{"formula": "SrCu2(BO3)2 (SCBO)", "sg": "I4/mcm", "xc": "r2SCAN", "hole mass (in the ab plane) [m_e]": 3.3}
{"formula": "C28H36N2O4S2", "sg": "P-1", "xc": "r2SCAN+rVV10", "hole mass (at 4° from a) [m_e]": 2.0, "hole mass (at 11° from b) [m_e]": 4.3}
{"formula": "CsNaHg2F8", "sg": "P-1", "xc": "r2SCAN", "hole mass (along [110]) [m_e]": 7.2}
{"formula": "LiCo2P3O10", "sg": "P2_1/m", "xc": "r2SCAN+U", "hole mass (along b) [m_e]": 3.6, "hole mass (at 2° from c) [m_e]": 33}
{"formula": "MgB2O4 (magnesium metaborate)", "sg": "C2/c", "xc": "r2SCAN", "hole mass (along a) [m_e]": 2.0, "hole mass (along b) [m_e]": 3.7, "hole mass (normal to the ab plane) [m_e]": 26}
{"formula": "Y2CuTiS5", "sg": "Cmc2_1", "xc": "r2SCAN", "hole mass (along a) [m_e]": 1.2, "hole mass (along c) [m_e]": 9.3}
{"formula": "YZr2F11", "sg": "Ibam", "xc": "r2SCAN", "hole mass (along a) [m_e]": 7.5, "hole mass (along b) [m_e]": 9.9, "hole mass (along c) [m_e]": 12}
{"formula": "CsHgSbTe3", "sg": "Cmc21", "xc": "r2SCAN+rVV10", "hole mass (along a) [m_e]": 0.31, "hole mass (along c) [m_e]": 0.35, "hole mass (along b) [m_e]": 0.61}
{"formula": "Au2Cl3", "sg": "Fdd2", "xc": "r2SCAN+rVV10", "hole mass (along c) [m_e]": 2.5, "hole mass (along a) [m_e]": 3.2, "hole mass (along b) [m_e]": 8.7}
{"formula": "C2H5N4O3PZn", "sg": "C2/c", "xc": "r2SCAN+rVV10", "hole mass (at 17° from the normal to the bc plane) [m_e]": 3.1, "hole mass (along b) [m_e]": 3.6}
{"formula": "C2H6BiN9OS", "sg": "P-1", "xc": "r2SCAN+rVV10", "hole mass (at 7° from [1−10]) [m_e]": 1.8, "hole mass (at 18° from [110]) [m_e]": 5.0, "hole mass (at 16° from the normal to the ab plane) [m_e]": 8.2}
{"formula": "TlVF4", "sg": "P2_1/m", "xc": "r2SCAN+U", "hole mass (along c) [m_e]": 17, "hole mass (along b) [m_e]": 38}
{"formula": "Pr5C2Br8", "sg": "P-1", "xc": "r2SCAN+rVV10", "hole mass (at 4° from a) [m_e]": 0.51, "hole mass (at 9° from b) [m_e]": 2.4}
{"formula": "TlVCl4", "sg": "I4_1/amd", "xc": "r2SCAN+U+rVV10", "hole mass (in the ab plane) [m_e]": 5.9, "hole mass (along c) [m_e]": 0.97}
{"formula": "K2Mg3Br8", "sg": "C2/m", "xc": "r2SCAN+rVV10", "hole mass (along b) [m_e]": 2.5, "hole mass (along c) [m_e]": 4.8, "hole mass (normal to the bc plane) [m_e]": 43}
{"formula": "CaCuScTeSe2", "sg": "Cmcm", "xc": "r2SCAN", "hole mass (along a) [m_e]": 0.19, "hole mass (along c) [m_e]": 0.81}